| Compound | Symmetry | System | Theory | Result |
|---|---|---|---|---|
| Mg2ZrNi4Ge | P4/mmm | - | DFT (PBEsol) | lowest Γ-point phonon frequency excluding acoustic modes (imaginary reported as negative) 69.71 cm⁻¹ |
| Lu2SbO2 | I4/mmm | - | HSE06 hybrid DFT | lowest Γ-point phonon frequency excluding acoustic modes (imaginary reported as negative) 57.62 cm⁻¹ |
| B3AlSb3As | Pmm2 | - | PET-OMat-S (machine-learned potential) | lowest Γ-point phonon frequency excluding acoustic modes (imaginary reported as negative) 73.90 cm⁻¹ |
| Y2W | I4/mmm | 4 GPa | SevenNet-0 (machine-learned potential) | lowest Γ-point phonon frequency excluding acoustic modes (imaginary reported as negative) 71.39 cm⁻¹ |
| Sr2Pd3CuBi4 | P-4m2 | - | SevenNet-0 (machine-learned potential) | lowest Γ-point phonon frequency excluding acoustic modes (imaginary reported as negative) -40.33 cm⁻¹ |
| Nb6W | C2/m | - | PET-OMat-S (machine-learned potential) | lowest Γ-point phonon frequency excluding acoustic modes (imaginary reported as negative) 88.16 cm⁻¹ |
| K2AgCuTe2 | P-6m2 | - | SevenNet-0 (machine-learned potential) | lowest Γ-point phonon frequency excluding acoustic modes (imaginary reported as negative) 29.74 cm⁻¹ |
| HfFe2Ge | Fm-3m | - | DFT-LDA | lowest Γ-point phonon frequency excluding acoustic modes (imaginary reported as negative) 201.8 cm⁻¹ |
| Y3Rh2NiIn3 | P-62m | - | PET-OMat-S (machine-learned potential) | lowest Γ-point phonon frequency excluding acoustic modes (imaginary reported as negative) 75.33 cm⁻¹ |
| ordered Mg0.25Zn0.75Se0.5Te0.5 | P3m1 | - | PET-OMat-S (machine-learned potential) | lowest Γ-point phonon frequency excluding acoustic modes (imaginary reported as negative) 29.09 cm⁻¹ |
| Fe2NiSi | P4/mmm | - | DFT (PBEsol) | lowest Γ-point phonon frequency excluding acoustic modes (imaginary reported as negative) 171.4 cm⁻¹ |
| ordered MgPb2I5.5Br0.5 | Pm | - | r²SCAN+rVV10 | lowest Γ-point phonon frequency excluding acoustic modes (imaginary reported as negative) 12.13 cm⁻¹ |
| PtNi8CuSn2 | P3m1 | - | PET-OMat-S (machine-learned potential) | lowest Γ-point phonon frequency excluding acoustic modes (imaginary reported as negative) 42.75 cm⁻¹ |
| CoNi4Cu3 | Cmmm | - | EAM (force field) | lowest Γ-point phonon frequency excluding acoustic modes (imaginary reported as negative) 125.6 cm⁻¹ |
| MnTiF6 | Fm-3m | - | DFT (PBEsol) | lowest Γ-point phonon frequency excluding acoustic modes (imaginary reported as negative) -50.26 cm⁻¹ |
| Sc3InN4 | Pm-3m | - | DFT (PBEsol) | lowest Γ-point phonon frequency excluding acoustic modes (imaginary reported as negative) 158.5 cm⁻¹; birefringence (ne − no) 0.000 |